Calculated properties

We ran WC on the (100) surface of Rh₄InSn₆ intermetallic (No. 121) (film thickness 10.3 Å) (remark: doubtful: it includes the strain energy of another functional's geometry) and found that its surface energy is 1.29 J/m².